Formula & System & Method & Remark & Result \\
\hline
monolayer HfSSe on monolayer HfS$_2$, S-Hf-Se from the bottom, in AbC BcA stacking & sites lettered from the bottom, anions in capitals, strained to a common lattice & DFT-LDA & not checked against measurements & interlayer sliding energy measured from the AbC AbC registry 35.91 meV per unit cell; vertical distance between the nearest atomic planes of adjacent layers 2.990 Å; ΔV (top vacuum − bottom vacuum) -32.5 mV; interlayer shear phonon frequency with the layers treated as rigid 7.5 1/cm; rigid-layer breathing mode frequency 29.3 1/cm \\
parallel bilayer of CdI2-type ZnCl2 on PtS2 midway between AbC AbC and AbC BcA stacking & sites lettered from the bottom, anions in capitals, strained to a common lattice & r²SCAN+rVV10 & not checked against measurements & interlayer sliding energy measured from the AbC AbC registry 11.42 meV per unit cell; vertical distance between the nearest atomic planes of adjacent layers 3.201 Å; ΔV (top vacuum − bottom vacuum) 133.6 mV \\